DFT results

When the gas-phase reaction Ga(OEt) → GaH + MeCHO is calculated with transition-state theory on ωB97M-V//PBE0-D3(BJ) (remark: not checked against measurements; the saddle lies below the separated products), the decadic logarithm of k∞ in s⁻¹ at a temperature of 200 °C is -4.0, the decadic logarithm of k∞ in s⁻¹ at a temperature of 300 °C is -0.7 and the decadic logarithm of k∞ in s⁻¹ at a temperature of 400 °C is 1.6.
We ran transition-state theory on r²SCAN-D4//PBE0-D3(BJ) on the gas-phase reaction ZnH(OtBu) → ZnH(OH) + Me2C=CH2 (remark: not checked against measurements) and found that its decadic logarithm of k∞ in s⁻¹ at a temperature of 200 °C is -11.5, its decadic logarithm of k∞ in s⁻¹ at a temperature of 300 °C is -7.0 and its decadic logarithm of k∞ in s⁻¹ at a temperature of 400 °C is -3.8.
We ran transition-state theory on ωB97M(2)//PBE0-D3(BJ) on the gas-phase reaction Ge(NHtBu)4 → Ge(NH2)(NHtBu)3 + Me2C=CH2 (remark: not checked against measurements) and found that its decadic logarithm of k∞ in s⁻¹ at a temperature of 200 °C is -17.1, its decadic logarithm of k∞ in s⁻¹ at a temperature of 300 °C is -11.9 and its decadic logarithm of k∞ in s⁻¹ at a temperature of 400 °C is -8.2.
When the gas-phase reaction SiH2(NMe2)2 → SiH(NMe2) + HNMe2 is calculated with transition-state theory on ωB97M-V//PBE0-D3(BJ) (remark: not checked against measurements), the decadic logarithm of k∞ in s⁻¹ at a temperature of 200 °C is -18.1, the decadic logarithm of k∞ in s⁻¹ at a temperature of 300 °C is -12.6 and the decadic logarithm of k∞ in s⁻¹ at a temperature of 400 °C is -8.7.